PBE+D3 run on alpha-quartz SiO2 finished: calculated Eg = 5.70 eV; vs measured: band gap 9.0 eV (quartz, approximate)